Simulation summary

Crystal & Case & Method & Remark & Zero-point-corrected log10 of the reverse reaction rate in s⁻¹ at 125 °C & Zero-point-corrected log10 of the reverse reaction rate in s⁻¹ at 400 °C \\
\hline
normal Si–Si bond in the vicinity of the Si(001)-SiO2 interface (model no. 3) & 1.6 Å into the Si from interface 1, total charge +1, reaction: Si-H-Si → Si-Si + H on a nearby anion & HSE06 + transition-state theory with a kT/h prefactor & one path at one site in one model; the products have a lower arrangement; not checked against measurements & 3.6 & 7.7 \\
O vacancy in the vicinity of the a-InGaZnO4/a-Al2O3 interface & 2.4 Å into the amorphous InGaZnO4 from interface 1, total charge +2, reaction: H in the O vacancy + H on a nearby anion → the vacancy + H2 & HISS + transition-state theory with a kT/h prefactor & one path at one site in one model; not checked against measurements & 8.9 & 10.8 \\